First-principles data

| crystal | symmetry | system | method | surface energy [J/m2] |
|---|---|---|---|---|
| cubic NiSbSe | P2₁3, no. 198 | (2 0 1) surface, spin-restricted | DFT (r2SCAN) | 0.60 |